DFT results

Cs2PoAt6 (space group Fm-3m, No. 225) by HISS -> calculated smallest direct gap 2.139 eV
ScTiSnN(11-20) slab (space group P63mc, No. 186), 7.9 Å film by r²SCAN -> density of states within about 0.2 eV of the Fermi level 0.569 states/eV per atom
K2CdSnS4 (space group C2, No. 5) by r²SCAN -> formation energy -1.04 eV/atom
Y3NbRu4(110) slab (space group P4/mmm, No. 123), 9.3 Å film by r²SCAN -> work function 3.76 eV
Pt3TeS2Se3, phosphorus atom occupying a selenium lattice site (site 3 of 3) in a sheet, 1 in 9 by HSE06 (remark: doubtful) -> work function 5.20 eV
Sr2Pt4AlSi3 (space group P-4m2, No. 115), neutral aluminum antisite on the strontium site, 30-atom cell, from the pure elements by rev-vdW-DF2 (remark: doubtful: it includes the strain energy of another functional's geometry) -> formation energy 3.02 eV
AuAg5(110) slab (space group P4/mmm, No. 123), 8.1 Å film by HSE06 -> calculated band gap 0.00 eV
TaNbWAl9 (space group Fmm2, No. 42) by HSE06 -> density of states within about 0.4 eV of the Fermi level 0.246 states/eV per atom
ordered AlP0.125As0.625Sb0.25 (space group Pm, No. 6), neutral aluminum monovacancy (site 6 of 8), 64-atom cell by r²SCAN -> mean outward shift of the defect site's first shell of neighbours -0.269 Å, largest shift of a host atom 0.662 Å
ScSH(11-20) slab (space group P-6m2, No. 187), 3.5 Å film by HSE06 -> calculated band gap 1.39 eV
CaNiCu4 (space group P-6m2, No. 187) by HSE06 -> elastic constant C33 178.3 GPa, elastic constant C44 46.45 GPa, Poisson's ratio (Hill average) 0.298
Be2CdSe3 (space group Cc, No. 9) by r²SCAN -> volume 20.5 Å³/atom
Pd7Al (space group Fm-3m, No. 225), neutral palladium monovacancy (next to 2 Al and 10 Pd), 32-atom cell by PBEsol -> density of states within about 0.4 eV of the Fermi level 1.114 states/eV per atom
Ni5SnGe (space group P4/mmm) by optB88-vdW (remark: doubtful: the average over energy may be far from the value at the Fermi level itself, and can even change the other way) -> density of states within about 0.4 eV of the Fermi level 0.489 states/eV per atom
La2NiPtO6 (space group P21/c), (010) surface, 11.3 Å film by HSE12s -> magnetic moment 0.10 μB/atom
CsLaCdTe3 (space group Cmcm, No. 63), neutral lanthanum antisite on the cadmium site, 36-atom cell, from the pure elements by optB88-vdW (remark: doubtful: it includes the strain energy of another functional's geometry) -> formation energy -0.54 eV
Rb4Mg4BiAs3 (space group I4mm) by r²SCAN -> electron effective mass 0.14 m_e
ScZr2Fe (space group Pnma, No. 62) by r2SCAN+rVV10 -> density of states within about 0.4 eV of the Fermi level 1.022 states/eV per atom
Rb2HOCl(010) slab (space group P21/m, No. 11), 6.6 Å film by r²SCAN -> electron affinity 0.84 eV
TiSn3S2Se6 (space group Cm), sheet, 1 layer by HSE06+D3 -> calculated band gap 0.82 eV
ScCd3InO6 (space group R3m), Na substituting for Cd (site 2 of 3), 1 in 12 by DD-RSH-CAM (remark: doubtful: the run may have ended in a false, metastable or unconverged electronic or spin state) -> calculated widest gap near the Fermi level 2.061 eV, calculated gap between filled and empty levels 0.000 eV, net spin moment of the cell 0.000 μB, largest spin moment on one atom 0.153 μB
Cd2Hg3ZnS6 (space group P3m1, No. 156), arsenic atom occupying a sulfur lattice site (site 5 of 6), 1 in 24 by HSE06 (remark: doubtful: the run may have ended in a false, metastable or unconverged electronic or spin state) -> calculated widest gap near the Fermi level 0.827 eV, net spin moment of the cell 0.000 μB, largest spin moment on one atom 0.000 μB
GdTl9Te6 (space group I4/m, No. 87) by HSE06+SOC -> largest spin moment on one atom 6.850 μB, largest orbital moment on one atom, in size 0.012 μB
Sc2GaSn3, (001)-oriented slab, about 8 Å thick (on the ordered crystal's own axes), with Ge for the outermost Sn by PBEsol -> mean distance to the nearest neighbour 2.923 Å, height between the outermost atoms 5.052 Å, distance from a replaced site to the nearest atom of the rest of the film 2.925 Å